Density, by material and method

Fe3(PO4)2 (P21/c). Calculations give 3.53 g/cm³ with r²SCAN+U and 3.5 g/cm³ with HSE06. Measurements give 3.94 g/cm³ (sarcopside, calculated from X-ray cell).

Ru7B3 (P63mc). Calculations give 10.99 g/cm³ with PBEsol, 11.18 g/cm³ with LDA, 10.66 g/cm³ with PBE and 10.84 g/cm³ with r2SCAN. Measurements give 10.789 g/cm³ (X-ray).

zabuyelite (Li2CO3) (C2/c). Calculations give 2.09 g/cm³ with rev-vdW-DF2, 2.12 g/cm³ with r2SCAN, 2.1 g/cm³ with optB86b-vdW, 2.09 g/cm³ with HSE06 and 2.09 g/cm³ with PBE0. In the lab it is 2.11 g/cm³ (273 K) and 2.1 g/cm³ (zabuyelite, single crystal, calculated from unit cell, X-ray density).

MgTi2O5 (Cmcm). Calculations give 3.169 g/cm³ with r2SCAN. Experiment gives 3.66 g/cm³ (theoretical full density).

InTe (I4/mcm). Calculations give 6.76 g/cm³ with HSE06+D3, 6.45 g/cm³ with HSEsol and 6.609 g/cm³ with PBEsol. Measurements give 6.29 g/cm³ (tetragonal).

lithiophilite (LiMnPO4). Calculations give 3.48 g/cm³ with r2SCAN, 3.46 g/cm³ with r²SCAN+U, 3.45 g/cm³ with HSE06 and 3.366 g/cm³ with PBE. Experiment gives 3.34 g/cm³ (lithiophilite, printed as specific gravity), 3.4 g/cm³ (theoretical (crystallographic) density) and 3.5 g/cm³ (lithiophilite).

LaP7 (P21/c). Calculations give 3.57 g/cm³ with r2SCAN, 3.64 g/cm³ with HSE06 and 3.63 g/cm³ with r²SCAN+rVV10. Measurements give 3.67 g/cm³ (single crystal, X-ray diffraction).

Be2(BO3)(OH) (Pbca). Calculations give 2.38 g/cm³ with r2SCAN and 2.41 g/cm³ with r²SCAN+rVV10. Experiment gives 2.36 g/cm³ (hambergite, printed as specific gravity) and 2.35 g/cm³ (orthorhombic).

CsClO3 (R3m). Calculations give 3.43 g/cm³ with HSE06, 3.334 g/cm³ with PBE, 3.66 g/cm³ with r2SCAN, 3.85 g/cm³ with r²SCAN+rVV10 and 3.726 g/cm³ with PBEsol. In the lab it is 3.57 g/cm³, 3.626 g/cm³ (293 K) and 3.568 g/cm³.

UGa3 (Pm-3m). Calculations give 9.63 g/cm³ with r2SCAN and 10.03 g/cm³ with PBEsol. Measurements give 9.686 g/cm³ (Cu3Au type, X-ray density).

V4AlC3 MAX phase (P63/mmc). Calculations give 5.35 g/cm³ with OFR2, 5.33 g/cm³ with r2SCAN and 5.239 g/cm³ with PBE. In the lab it is 5.16 g/cm³ (theoretical density from lattice parameters).

alpha-B2O3. Calculations give 2.42 g/cm³ with HSE06, 2.43 g/cm³ with PBE0, 2.6 g/cm³ with r²SCAN+rVV10, 2.53 g/cm³ with r2SCAN and 2.536 g/cm³ with PBEsol. Experiment gives 2.56 g/cm³ (B2O3-I (hexagonal)).